{"formula": "Cl ligand detachment on Al-terminated Al3Ta(110) (Al(CH3CH(CH2)CH3)Cl → Al(CH3CH(CH2)CH3) + Cl, all species adsorbed)", "xc": "optB88-vdW//rev-vdW-DF2", "remark": "the same calculation in rev-vdW-DF2 missed its lab check; no saddle was found on the path; the top lies below the separated reactants or products", "peak energy of the proposed reaction pathway with respect to the adsorbed reactant [eV]": 0.38}
{"formula": "elementary step ZnI2* + * → ZnI* + I* on Mo(110)", "xc": "optB88-vdW//rev-vdW-DF2", "remark": "the same calculation in rev-vdW-DF2 missed its lab check; a bond is so stretched that an adsorbate may be little more than its pieces; the barrier may be far too high, as the path may not begin at the reactant's lowest pose; the path may not begin at the reactant's pose; no saddle, as the path falls straight to the products", "peak energy of the proposed reaction pathway with respect to the adsorbed reactant [eV]": 0.70}
{"formula": "the reaction Ru(acac)2(CO)* → Ru(acac)2* + CO* on Ru(10-11)", "case": "acac: acetylacetonate", "xc": "r2SCAN+rVV10//rev-vdW-DF2", "remark": "the same calculation in rev-vdW-DF2 missed its lab check; an earlier saddle may be higher; no saddle was found on the path", "peak energy of the proposed reaction pathway with respect to the adsorbed reactant [eV]": 0.35}
{"formula": "O3* → O2* + O* on Ir(111) precovered with 5.8 O/nm²", "case": "supercell area of 1.03 nm²", "xc": "RPBE//rev-vdW-DF2", "remark": "an adsorbed state may be short-lived; it may split as it lands; no saddle was found on the path", "peak energy of the proposed reaction pathway with respect to the adsorbed reactant [eV]": 0.00}
{"formula": "the reaction Al(C2H5)3I* → Al(C2H5)2I* + C2H5* on Al/Sc-terminated Al3Sc(111)", "xc": "rev-vdW-DF2", "remark": "this method missed its lab check; no saddle, as the path falls straight to the products", "peak energy of the proposed reaction pathway with respect to the adsorbed reactant [eV]": 0.42}
{"formula": "elementary step SiHF2* → SiF2* + H* at the Co/Si-terminated (100) surface of CoSi", "xc": "r2SCAN+rVV10//rev-vdW-DF2", "remark": "the same calculation in rev-vdW-DF2 missed its lab check; a stray imaginary mode, so a lower structure may lie near; no saddle was found on the path; the slab's lower magnetic state isn't used; the top lies below the separated reactants or products", "peak energy of the proposed reaction pathway with respect to the adsorbed reactant [eV]": 0.25}
{"formula": "the reaction RhH(PF3)3* → RhH(PF3)2* + PF3* on Rh(111)", "xc": "RPBE//rev-vdW-DF2", "remark": "no saddle was found on the path", "peak energy of the proposed reaction pathway with respect to the adsorbed reactant [eV]": 0.02}
{"formula": "the reaction Mo((CH3)3CN)(N(CH3)2)* → Mo((CH3)3CN)* + N(CH3)2* on Si-terminated hexagonal MoSi2(10-11)", "xc": "optB88-vdW//rev-vdW-DF2", "remark": "the same calculation in rev-vdW-DF2 missed its lab check; the surface itself rearranges; no saddle, and the path may rise further", "peak energy of the proposed reaction pathway with respect to the adsorbed reactant [eV]": 0.51}
{"formula": "the reaction SiClF2* → SiF2* + Cl* on Si-terminated MnP-type RhSi(011) (axes b < a < c)", "xc": "optB88-vdW//rev-vdW-DF2", "remark": "the same calculation in rev-vdW-DF2 missed its lab check; no saddle was found on the path", "peak energy of the proposed reaction pathway with respect to the adsorbed reactant [eV]": 0.00}
{"formula": "the reaction AlClI3* → AlI3* + Cl* on Al/Ni-terminated NiAl(110)", "xc": "rev-vdW-DF2", "remark": "this method missed its lab check; an adsorbate has partly split; no saddle was found on the path", "peak energy of the proposed reaction pathway with respect to the adsorbed reactant [eV]": 0.70}
{"formula": "the reaction Al(CH3CH(CH2)CH3)3* → Al(CH3CH(CH2)CH3)2* + CH3CH(CH2)CH3* on Al-terminated θ-CuAl2(001) precovered with 2.7 CH3CH(CH2)CH3 per nm²", "case": "1.83 nm² cell", "xc": "rev-vdW-DF2", "remark": "this method missed its lab check on clean surfaces' barriers; the layer rearranges into a higher form than its reference, and a lower one may exist; it may split as it lands; the search may have missed a lower arrangement of the layer; no saddle, as the path falls straight to the products", "peak energy of the proposed reaction pathway with respect to the adsorbed reactant [eV]": 0.22}
{"formula": "MoO(NH)Cl3* → MoO(HCl)NCl2* on the Mo/N-terminated β-Mo2N(001) surface", "xc": "rev-vdW-DF2", "remark": "this method missed its lab check; no saddle was found on the path; the top lies below the separated reactants or products", "peak energy of the proposed reaction pathway with respect to the adsorbed reactant [eV]": 1.25}
{"formula": "H atom transfer from adsorbed SiHBr3 to the Si-terminated NbSi2(10-12) surface, leaving SiBr3*", "xc": "rev-vdW-DF2", "remark": "this method missed its lab check; no saddle was found on the path", "peak energy of the proposed reaction pathway with respect to the adsorbed reactant [eV]": 0.00, "Ea,app along the proposed path (gas-phase reactant as reference) [eV]": -0.47}
{"formula": "SiH2N(CH3)2* dissociation to N(CH3)2* and SiH2* on the silicon-terminated (021) surface of C49-phase TiSi2 (a < c < b setting)", "xc": "optB88-vdW//rev-vdW-DF2", "remark": "the same calculation in rev-vdW-DF2 missed its lab check; no saddle was found on the path", "peak energy of the proposed reaction pathway with respect to the adsorbed reactant [eV]": 0.20}
{"formula": "bond scission in Ta(HBr)(NH2)Br3* to give Ta(NH2)Br3* and HBr* on the N-terminated ε-TaN(10-11) slab", "xc": "r2SCAN+rVV10//rev-vdW-DF2", "remark": "the same calculation in rev-vdW-DF2 missed its lab check; no saddle was found on the path", "peak energy of the proposed reaction pathway with respect to the adsorbed reactant [eV]": 0.10}
{"formula": "surface reaction cyclo[C(CH2CH3)(SiCl)CHCHCHCH](ads) → EtCp(ads) + SiCl(ads) on NiSi2(111) with Si termination", "xc": "optB88-vdW//rev-vdW-DF2", "remark": "the same calculation in rev-vdW-DF2 missed its lab check; no saddle, as the path falls straight to the products", "peak energy of the proposed reaction pathway with respect to the adsorbed reactant [eV]": 0.34}